DFT results

formula & case & theory & remark & initial-state O 1s core-level binding energy shift relative to the O average in the defect-free film [eV] & initial-state chemical shift of the O 1s XPS binding energy from the same atom's defect-free value [eV] \\
\hline
a-InGaZnO$_4$ (cooling rate 270 K/ps) & O atom (bonded to 1 In and 2 Ga; 2.61 Å from the defect) at an O vacancy holding one H (charge -1; as H on metal; the missing O was bonded to 2 In and 2 Zn; nearest metals Zn at 1.7 Å, Zn at 1.9 Å, In at 2.7 Å, In at 2.7 Å and Ga at 3.2 Å) & r2SCAN & not checked against measurements; a learned potential made the glass; metals trap two of the electrons, and in HSE06 such forms are almost never as stable as charge +1; includes a lasting rearrangement of the glass; without the cell's charged background, about 0.2 eV higher per unit of positive charge; with the core hole its sign may differ & 0.01 & -0.02 \\